Calculated properties

Calculations on As1 Be1 Rb1 (space group P63/mmc, no. 194) with r2SCAN+rVV10 yield a V/N of 24.1 Å³ per atom.
Calculations on O2 Te1 (space group P-421m, no. 113) with G0W0@r2SCAN (with r2SCAN's spin-orbit coupling added) yield a theoretical minimum direct band gap (G0W0+SOC) of 5.37 eV and a theoretical offset of the smallest direct gap above the band gap in G0W0 with SOC of 0.91 eV.
With DFT (PBEsol), we obtain for Hf1 Si1 (space group Cmcm, no. 63) a ρph(300 K) along the most conductive axis of 9.99 μΩ-cm, a ratio of the resistivity along the least conductive direction to that along the most conductive of 1.25, a Ziman resistivity ρe-ph at T = 77 K of 1.49 μΩ-cm, a phonon-limited TCR at 300 K of 0.39 % per K, a τ_Drude(300 K) of 29.0 fs and an unscreened plasma energy ħω_p calculated with the PBEsol functional of 3.84 eV.
Calculations on As1 Si1 Te2 Zr2 (space group P-4m2, no. 115) with r2SCAN+rVV10 yield a theoretical VBM–CBM gap of 0.00 eV.
Calculations on Be3 Te4 Zn1 (space group I-42m, no. 121) with HSE06 hybrid DFT yield a theoretical VBM–CBM gap of 2.75 eV.
With r2SCAN meta-GGA, we obtain for Cd1 Pb3 (space group Pm-3m, no. 221) a V/N of 29.3 Å³ per atom.
Calculations on chalcopyrite BeSiAs2 with HSE06 hybrid DFT yield a theoretical VBM–CBM gap of 1.65 eV.
With a learned potential, at 300 K with vibrations, on a structure that the potential relaxed and DFT didn't, we obtain for Ba2 Co1 O6 Te1 (space group Fm-3m, no. 225) a volume at 300 K from a machine-learned potential including vibrational effects of 13.44 Å³ per atom.
With r2SCAN meta-GGA, we obtain for LuRhSn (space group P-62m) a theoretical VBM–CBM gap of 0.00 eV.
With HSE06 hybrid DFT, we obtain for Ba2 Ca1 F6 (space group I4/mmm, no. 139) a theoretical VBM–CBM gap of 8.46 eV.
With r2SCAN meta-GGA, we obtain for Cd1 Na1 O6 Sb3 (space group P3, no. 143) a V/N of 19.9 Å³ per atom.
Calculations on ScAlN2 (space group P3m1) with r2SCAN meta-GGA yield a ρ_calc of 3.66 g/cm³.